DFT results

Within hybrid DFT (HSE06), CaCrF4 in I4/mcm, No. 140 (AFM stacking of FM (101) layers) is found to have a total magnetic moment per atom of 0.0 μB/atom.